At the r2SCAN+U shifted to the HSE06 gap level, V4OF11 [P1] shows an index of refraction at 589 nm for light polarized 42° from the c-axis of 1.69, an index of refraction at 589 nm along a principal axis tilted 57° from a of 1.70 and a refractive index n at 43° from [010] (λ = 589 nm) of 2.04.

At the r2SCAN+U+rVV10 level, K6FeBr8 [I4/mmm] shows an average QTAIM charge of K of 0.84 e, an average QTAIM charge of Fe of 1.27 e and an average QTAIM charge of Br of -0.79 e.

According to DFT (r2SCAN), Fe4PaP12 [Im-3] has a ΔE_hull of 0.0 meV per atom, a cohesive energy (E_coh) of 4.42 eV/atom, a ρ of 5.88 g cm⁻³ and a heat of formation with spin-orbit effects included of -0.555 eV/atom.

At the DFT (r2SCAN) level, AlY3Ge3 [Cmcm] shows an average QTAIM charge of Y of 1.54 e, an average QTAIM charge of Al of 0.48 e and an average QTAIM charge of Ge of -1.70 e.

According to DFT (r2SCAN), In2ZnSr2 [Amm2] has an E_f of -0.42 eV/atom.

According to hybrid DFT (HSE06), Na2MnOsO6 [I4/m] has a size of the largest magnetic moment inside any manganese atomic sphere of 3.24 μB and a size of the largest magnetic moment inside any osmium atomic sphere of 0.39 μB.

According to DFT (r2SCAN), PuSc2TlO8 [Cmmm] has a magnetization M of 0.00 μB per atom.

According to DFT (r2SCAN), PtPd3Sc [C2/m] has a volume of 15.8 Å³/atom.

According to r2SCAN+rVV10, Rb2PdI3Br [Amm2] has a m_h* (∥ c) of 1.5 mₑ, a m_h* along a of 1.6 mₑ and an effective mass of holes in the b direction of 1.7 mₑ.

According to r2SCAN+U, NiAgNa2O4 [P2/m] has a ΔE_hull of 79 meV per atom and a ρ of 5.07 g cm⁻³.

At the DFT (r2SCAN) level, CoSnSb [F-43m] shows a reflectance at 450 nm of 46 %, a reflectance at 550 nm of 45 %, a reflectance at 633 nm of 48 % and a reflectance at 650 nm of 50 %.

According to DFT (r2SCAN), Mg5Cu4Ag [P4/mmm] has a plasma frequency of 7.99 eV, an rms Fermi velocity ⟨v_F²⟩^(1/2) of 11.8 ×10⁵ m/s, an interconnect figure of merit ρλ of 9.38 ×10⁻¹⁶ Ω m², a lowest Drude plasma frequency of 7.76 eV, a maximum plasma frequency of 8.11 eV and a product of bulk resistivity and mean free path (ρ_0λ) along the optimal axis of 8.93 ×10⁻¹⁶ Ω m².

According to r2SCAN+rVV10, CaTlCs2Cl5 [P4/mmm] has an electron DOS effective mass of 2.2 mₑ, an effective density of states for electrons at T = 300 K of 8.2e+19 per cm³, an energy separation between the two lowest conduction bands of 1.21 eV, an effective mass of holes of 1.4 mₑ, a valence-band density-of-states effective mass of 2.0 mₑ and an effective valence band density of states (300 K) of 7.3e+19 per cm³.

According to r2SCAN+U, V6CuO15 [P1] has a C44 of 30.6 GPa, a C55 of 39.2 GPa, a C66 of 39.1 GPa, a C14 of -7.6 GPa, a C15 of -1.2 GPa and a C16 of 2.1 GPa.

According to r2SCAN+rVV10, C7H5Br2NO [P212121] has an electron m* (∥ a) of 2.7 mₑ, an electron effective mass along b of 15 mₑ and an electron effective mass along the c axis of 16 mₑ.

At the DFT (r2SCAN) level, RuHoSi [Pnma] shows a reflectance at 450 nm of 45 %, a reflectance at 550 nm of 46 %, a reflectance at 633 nm of 50 % and a reflectance at 650 nm of 50 %.

At the DFT (r2SCAN) level, RhTiSrP2 [I-4m2] shows a L* value of 70, a CIELAB a* (+ red, − green) of -5, a b* value of 1 and a C* of 5.

At the r2SCAN+SOC level, MnRu2Ge [P4/mmm] shows an anisotropy constant K of 0.49 MJ/m³, a magneto-crystalline anisotropy energy E_MCA of 0.16 meV per magnetic atom, a μ₀H_a of 1.8 T, a magnetic hardness parameter κ of 1.14, an upper bound on (BH)_max of 93 kJ/m³ and a μ₀M_spin of 0.68 T.

At the DFT (r2SCAN) level, Rh9HfSc2 [P4/mmm] shows a 3d orbital population per Sc atom (occupied states) of 1.8, an occupied Sc 3d band center relative to the Fermi level of -2.53 eV, a 5d orbital population per Hf atom (occupied states) of 2.8, an occupied Hf 5d band center relative to the Fermi level of -3.06 eV, a 4d orbital population per Rh atom (occupied states) of 8.3 and an occupied Rh 4d band center relative to the Fermi level of -2.57 eV.

At the r2SCAN+rVV10 shifted to the HSE06 gap level, NpTlS2F [P21/m] shows a calculated absorption onset energy minus bandgap of 0.12 eV, a direct absorption onset at α = 10 μm⁻¹ of 2.47 eV, a direct optical absorption coefficient α at λ = 589 nm of 0.00 per μm and an ideal PCE at 0.5 μm absorber thickness (direct transitions only) of 16.7 %.

At the DFT (r2SCAN) level, Sc8Y [I4/mmm] shows a Re(ε) at 633 nm of -2.2 and an imaginary part of the dielectric function at 633 nm of 11.

At the r2SCAN+rVV10 level, Ta6TeSe2 [C2/m] shows a density of states at the Fermi level with spin-orbit coupling of 0.64 per eV per atom.

At the DFT (r2SCAN) level, the 237Np nuclear gamma resonance (NGR) spectrum of NpNa5O4 [C2/m] shows an isomer shift (IS) at the Np site relative to NpAl2 of -8 mm/s.

According to DFT (r2SCAN), In9Ru2Ba [P6/mmm] has an E_f of -0.31 eV/atom.

According to r2SCAN+rVV10, RbCaBrCl2 [P4mm] has a ΔE_hull of 28 meV per atom, a cohesive energy (E_coh) of 3.91 eV/atom and a ρ of 2.84 g cm⁻³.

According to hybrid DFT (HSE06), Ce4MoO10 [R-3m] has a calculated direct band gap of 1.56 eV.

According to r2SCAN+rVV10 shifted to the HSE06 gap, C16H10CoN12 [C2/m] has a direct absorption onset at α = 1 μm⁻¹ of 4.69 eV, a calculated absorption onset energy minus bandgap of 0.77 eV, a direct absorption onset at α = 10 μm⁻¹ of 4.99 eV, a direct optical absorption coefficient α at λ = 589 nm of 0.00 per μm and an ideal PCE at 0.5 μm absorber thickness (direct transitions only) of 0.0 %.

According to DFT (r2SCAN), LaAu5Ga3 [Cmcm] has a nearest-neighbour Au–Ga distance of 2.49 angstrom and a nearest-neighbour La–Au distance of 3.32 angstrom.

According to DFT (r2SCAN), Ca2Pd9Ga3 [C2/c] has a 4d orbital population per Pd atom (occupied states) of 9.4, an occupied Pd 4d band center relative to the Fermi level of -2.94 eV, a 4s orbital population per Ga atom (occupied states) of 1.2, an occupied Ga 4s band center relative to the Fermi level of -6.99 eV, a 4p orbital population per Ga atom (occupied states) of 2.2 and an occupied Ga 4p band center relative to the Fermi level of -3.50 eV.

At the hybrid DFT (HSE06) level, W2VYO8 [P2/c] shows a calculated direct band gap of 1.03 eV.

According to r2SCAN+rVV10, TcI2F2 [Immm] has an average electron effective mass of 1.70 mₑ.

At the DFT (r2SCAN) level, Sr3Pd7Cu2 [R-3m] shows a nearest-neighbour Pd–Cu distance of 2.58 angstrom, a Pd–Pd nearest-neighbor distance of 2.75 angstrom, a nearest-neighbour Sr–Pd distance of 3.17 angstrom and a nearest-neighbour Sr–Cu distance of 3.18 angstrom.